- BiDy3Ge3S12 in Cc: DFT (r2SCAN) atomic volume 22 Å³/atom